DFT results

1. amorphous In-Zn oxide (In:Zn = 1:1), O atom (bonded to 2 In and 2 Zn; 3.64 Å from the defect) at an O vacancy holding two H (charge +2; as one H on metal and a hydroxyl; the missing O was bonded to 3 In and 1 Zn; nearest metals Zn at 1.9 Å, In at 2.2 Å, In at 2.2 Å, In at 2.7 Å and Zn at 3.3 Å): DFT-r2SCAN (remark: not checked against measurements; a learned potential made the glass; the structure isn't a minimum in HSE06; without the cell's charged background, about 0.2 eV higher per unit of positive charge; with the core hole its sign may differ) initial-state O 1s binding-energy shift (relative to its element's mean in the defect-free film) 0.22 eV, initial-state O 1s binding-energy shift (relative to the same atom without the defect) 0.23 eV
2. La-Ta co-doped m-Hf$_{0.5}$Zr$_{0.5}$O$_2$ (P21/c), 6.25 cat% La and 6.25 cat% Ta, clamped to the polar phase's (001) plane at -2% biaxial strain, in its own lowest orientation, one quasi-random Hf14Zr14La2Ta2O64 cell: r2SCAN+rVV10 volume per cation site 34.49 Å³, mean in-plane stress (positive if tensile) -9.1 GPa
3. amorphous SiO$_2$ with 4.1 OH per 100 Å² of surface, reaction O-H* + Hf(NMe2)4 → O-Hf(NMe2)3* + HNMe2 (Hf(NMe2)4 = tetrakis(dimethylamido)hafnium) at a full inhibitor layer of pivalic acid (bound by tBuCOOH + OH* → C5H9O2* + H2O; 2.8 per nm²), 1.45 nm² cell: optB88-vdW//r2SCAN+rVV10 (remark: not checked against measurements; an unconfirmed saddle; one patch of a glass that a learned potential made; the slab has a lower form) transition-state energy (relative to the separated reactants) -0.66 eV, activation barrier (from the adsorbed state) 0.48 eV
4. dissociation step *CH$_2$C(O)O → *CH$_2$ + *CO$_2$ on the (111) facet of Mo: harmonic transition-state theory on RPBE//rev-vdW-DF2 log10 of the forward rate constant in s⁻¹ (200 °C) 0.8, log10 of the forward rate constant in s⁻¹ (300 °C) 3.0, log10 of the forward rate constant in s⁻¹ (400 °C) 4.6, log10 of the backward rate constant in s⁻¹ (300 °C, per site at unit coverages) 3.0
5. interstitial fluorine in amorphous indium gallium zinc oxide (In:Ga:Zn = 1:1:4), at a site where it rests at charge -1 as a fluoride ion, with F bonded to Zn at 1.93 Å, Zn at 2.15 Å, Fermi level at the conduction band minimum, against ½F2: DFT-HSE06 (remark: a learned potential made the glass; not checked against measurements; one site in one model) formation energy (charge -1) -3.06 eV
6. amorphous Al$_2$O$_3$ with 7.2 OH per 100 Å² of surface, H2O adsorbed on a full inhibitor layer of butylphosphonic acid (bound by BuPO3H2 + OH* → PC4H10O3* + H2O; 5.4 per nm²), 1.11 nm² cell, gas at 10 Pa: transition-state theory on optB88-vdW//r2SCAN+rVV10 (remark: r2SCAN+rVV10 missed its lab check on layers' densities and losses; one patch of a glass that a learned potential made; the reference surface relaxed to a lower form; the slab has a lower form) log10 of the equilibrium fractional coverage by the intact molecule, ignoring reactions (250 °C) -7.8
7. amorphous InGaZnO4 with 6.9 OH per nm², F atom (bonded to C; one of 6 alike) of intact adsorbed hexafluoroacetylacetone (enol), coverage 0.86 per nm²: PBEsol ΔSCF on r2SCAN+rVV10 geometries (remark: not checked against measurements; one small patch, and a learned potential made the glass; the surface is metastable, as it has a lower form; at best metastable, as a reacted form is lower; a bond of the surface opens) core-level F 1s binding-energy shift (relative to F bonded to C in gaseous Hhfac, 1.35 Å from its heavy neighbour) -1.33 eV
8. TiSi$_2$ (No. 70), Mo dissolved, rich limits set by the pure elements or spontaneous vacancies, ignoring other compounds: RPBE on r2SCAN geometries (remark: the same calculation in r2SCAN missed its lab check) equilibrium activation energy of diffusion by Ti vacancies, from its most stable site (Ti-rich) 8.55 eV, equilibrium activation energy of diffusion by Ti vacancies, from its most stable site (Si-rich) 7.00 eV